crystal & space group & theory & theoretical band gap [eV] \\
\hline
KCu$_2$MoBr$_8$ (potassium copper molybdenum bromide) & P$\bar{1}$ & HSE & 1.30 \\
PaSnN (protactinium tin nitride) & P4/nmm & r²SCAN & 0.00 \\
CoNiRh & Imm2 & HSE & 0.00 \\
Hf$_2$Al$_3$Si$_2$ (hafnium aluminum silicide) & C2/m & r²SCAN & 0.00 \\
Fe$_4$P$_3$O$_{15}$H$_3$ & C2/c & HSE & 3.68 \\
CaNiSn intermetallic & C2/m & HSE & 0.00 \\
Cs$_3$IrF$_7$ (cesium iridium fluoride) & P4/mbm & HSE & 2.14 \\
YSr$_2$AsO$_6$ & Fm$\bar{3}$m & HSE & 5.83 \\